crystal	space group	case	method	formation energy from the elements [eV atom⁻¹]
La3YTa2Nb2O16	C2	-	r²SCAN	-3.53
YCo4Ni	Cmmm	-	PBEsol	-0.12
Sb2SeTe2	R3m	-	PBE+D3(BJ)	-0.16
GePbTe2Tl2	No. 160	nanosheet, 1 layer	PBE+D3(BJ)	0.16